{"compound": "adsorbate-free Mo(110)", "system": "band of the antisymmetric C-H stretch of CH3 bonded to Al (2 modes per cell) at the reacting site after the step AlMe3 → AlMe2* + Me*, cell covering 1.1 square nanometres", "method": "PBEsol", "remark": "not checked against measurements; the product may have lower forms", "infrared intensity I⊥ (per cell, field perpendicular to the surface plane) [km/mol]": 0.3}
{"compound": "adsorbate-free Co(0001)", "system": "band of the symmetric Co-O stretch of O bonded to three Co (one mode per cell) at the reacting site after the step MoO2Cl2 → MoOCl2* + O*, cell covering 0.8 square nanometres", "method": "rev-vdW-DF2", "remark": "not checked against measurements; the product may have lower forms", "infrared intensity I⊥ (per cell, field perpendicular to the surface plane) [km/mol]": 2.3}
{"compound": "β-phase Si₃N₄ (0001) surface with areal densities of 6.0 NH₂/nm² and 6.0 NH/nm²", "system": "band of the symmetric N-H stretch of weakly hydrogen-bonded NH2 bonded to Si (4 modes per cell) at the reacting site before the step N-H* + HfCl4 → N-HfCl3* + HCl, cell covering 1.5 square nanometres", "method": "PBEsol", "remark": "not checked against measurements", "infrared intensity I⊥ (per cell, field perpendicular to the surface plane) [km/mol]": 9.7}
{"compound": "a-SiO₂ surface at a coverage of 4.1 OH/nm²", "system": "band of the Si-O stretch of O bonded to Hf and Si (mixed with the Si-O stretch of OH bonded to Si; the higher in wavenumber of 2 such; one mode per cell) at the reacting site after the step O-H* + O-Hf(C5H5)(NMe2)2* → (O)2Hf(C5H5)(NMe2)* + HNMe2 (earlier: HfCp(NMe2)3 binds at O-H and loses NMe2 as HNMe2), cell covering 1.5 square nanometres", "method": "PBEsol", "remark": "not checked against measurements; one small patch, and a learned potential made the glass; the product may have lower forms; rough, from few k-points", "sum of the two in-plane components of the infrared intensity per cell [km/mol]": 50}
{"compound": "a-InGaZnO₄ surface at a coverage of 6.9 OH/nm²", "system": "band of the symmetric C-H stretch of CH3 bonded to Si (2 modes per cell) at the reacting site before the step O-H* + O-SiMe2(NMe2)* → (O)2SiMe2* + HNMe2 (earlier: SiMe2(NMe2)2 binds at O-H and loses NMe2 as HNMe2), cell covering 1.2 square nanometres", "method": "r2SCAN+rVV10", "remark": "not checked against measurements; one small patch, and a learned potential made the glass", "infrared intensity I⊥ (per cell, field perpendicular to the surface plane) [km/mol]": 2.4}
{"compound": "pristine Ge(100) in the p(2×2) asymmetric-dimer structure", "system": "band of the scissor of CH2 bonded to C and N (mixed with the antisymmetric deformation of CH3 bonded to N; antisymmetric deformation of CH3 bonded to C; 4 modes per cell) at the reacting site after the step Hf(NEtMe)4 → Hf(NEtMe)3* + NEtMe*, cell covering 1.3 square nanometres", "method": "PBEsol", "remark": "not checked against measurements; another conformer than in r2SCAN+rVV10; the product may have lower forms; rough, from few k-points", "sum of the two in-plane components of the infrared intensity per cell [km/mol]": 110}
{"compound": "fully OH-covered Si-face 4H-SiC(0001) surface (one OH on each surface Si)", "system": "band of the torsion of OH bonded to Si (mixed with the motion of the slab's own bonds; 3 modes per cell) at the reacting site before the step O-H* + HfCl4 → O-HfCl3* + HCl, cell covering 1.0 square nanometres", "method": "PBEsol", "remark": "not checked against measurements; an idealized termination; less sure, as it couples to atoms that were held; rough, from few k-points", "sum of the two in-plane components of the infrared intensity per cell [km/mol]": 29}
{"compound": "bare Ir(111)", "system": "band of the C-H stretch of CH bonded to two C, Ir and Ru (one mode per cell) at the reacting site after the step Ru(EtCp)2 → C14H17Ru* + H* (Ru(EtCp)2 dissociates at a C-H bond of an ethyl's CH3), 1.0 nm² cell", "method": "rev-vdW-DF2", "remark": "not checked against measurements; the product may have lower forms", "infrared intensity I⊥ (per cell, field perpendicular to the surface plane) [km/mol]": 2.2}